{"compound": "YAgAl", "space_group": "P3m1", "method": "HSEsol", "near-Fermi-level density of states (DOS, window half-width ≈ 0.4 eV) [states/eV per atom]": 0.389}
{"compound": "ZrMoS2Te2", "space_group": "P3m1", "method": "DFT (LDA)", "near-Fermi-level density of states (DOS, window half-width ≈ 0.4 eV) [states/eV per atom]": 0.455}
{"compound": "BaPbTaNbO6", "space_group": "I4/mmm", "method": "DFT-r2SCAN", "near-Fermi-level density of states (DOS, window half-width ≈ 0.4 eV) [states/eV per atom]": 0.311, "formation energy referenced to the P4/mmm phases of BaPbTa2O6 and BaPbNb2O6 [meV atom⁻¹]": -7.602}
{"compound": "Zr6FeNi", "space_group": "Fmmm", "method": "DFT-PBEsol", "near-Fermi-level density of states (DOS, window half-width ≈ 0.4 eV) [states/eV per atom]": 1.065, "degree of spin polarisation around E_F [%]": -2.66, "largest local magnetic moment (spin contribution) [μ_B]": 0.494}
{"compound": "Hf5TiPdSb", "space_group": "Pmm2", "method": "DFT-PBEsol", "near-Fermi-level density of states (DOS, window half-width ≈ 0.4 eV) [states/eV per atom]": 0.969, "G_VRH [GPa]": 57.85, "VRH Young's modulus [GPa]": 150.9, "max. Γ phonon freq. (computed cell) [cm⁻¹]": 281.0, "formation energy referenced to the Pm-3 phases of Ti6PdSb and Hf6PdSb [meV atom⁻¹]": 13.70, "Hill-averaged Poisson ratio": 0.304}
{"compound": "YTi2Co2", "space_group": "I4/mmm", "method": "DFT-HSE06", "near-Fermi-level density of states (DOS, window half-width ≈ 0.4 eV) [states/eV per atom]": 0.629}
{"compound": "TiNbCo4", "space_group": "C2/m", "system": "neutral interstitial nitrogen (N_i), 36 atoms/cell", "method": "DFT-HSE06", "near-Fermi-level density of states (DOS, window half-width ≈ 0.4 eV) [states/eV per atom]": 0.720}
{"compound": "Zr2InGa2", "space_group": "P4/mbm", "system": "substitutional germanium on the gallium site (Ge_Ga), on 1 of 12 sublattice sites", "method": "r2SCAN+SOC", "near-Fermi-level density of states (DOS, window half-width ≈ 0.4 eV) [states/eV per atom]": 0.483}
{"compound": "TiAgZnIn", "space_group": "P4mm", "system": "Cd substituting for In, 1 in 8", "method": "r2SCAN+D3(BJ)-ATM", "near-Fermi-level density of states (DOS, window half-width ≈ 0.4 eV) [states/eV per atom]": 0.556}
{"compound": "Ru8SeCl19Br4", "space_group": "Amm2", "method": "mBEEF", "near-Fermi-level density of states (DOS, window half-width ≈ 0.4 eV) [states/eV per atom]": 0.659}
{"compound": "TiCu3Al2", "space_group": "P6_3/mmc", "system": "neutral aluminum-on-copper antisite defect (Al_Cu) (11-fold site), 48 atoms/cell", "method": "DFT-HSE06", "near-Fermi-level density of states (DOS, window half-width ≈ 0.4 eV) [states/eV per atom]": 0.349}
{"compound": "W2MoReS8", "space_group": "Imm2", "system": "neutral molybdenum-on-tungsten antisite defect (Mo_W), 24 atoms/cell", "method": "DFT-HSE06", "near-Fermi-level density of states (DOS, window half-width ≈ 0.4 eV) [states/eV per atom]": 0.184}
{"compound": "ZrPtSi", "space_group": "P6_3mc", "system": "substitutional iron on the platinum site (Fe_Pt), on 1 of 12 sublattice sites", "method": "DFT-PBEsol", "near-Fermi-level density of states (DOS, window half-width ≈ 0.4 eV) [states/eV per atom]": 0.329}
{"compound": "Ti2W4CN5", "space_group": "P3m1", "system": "neutral vacant nitrogen site (Va_N) (site 1 of 5), 48 atoms/cell", "method": "DFT-PBEsol", "near-Fermi-level density of states (DOS, window half-width ≈ 0.4 eV) [states/eV per atom]": 0.387}
{"compound": "Ti2PtSi2", "space_group": "P4/mbm", "system": "neutral vacant titanium site (Va_Ti), 30 atoms/cell", "method": "DFT-PBEsol", "near-Fermi-level density of states (DOS, window half-width ≈ 0.4 eV) [states/eV per atom]": 0.579}
{"compound": "GeCr2VSe4S2", "space_group": "P1", "method": "DFT-PBEsol", "near-Fermi-level density of states (DOS, window half-width ≈ 0.4 eV) [states/eV per atom]": 0.451, "degree of spin polarisation around E_F [%]": 66.71, "largest local magnetic moment (spin contribution) [μ_B]": 2.647, "formation energy referenced to the R3 phases of GeCr2VSe6 and GeCr2VS6 [meV atom⁻¹]": 13.06}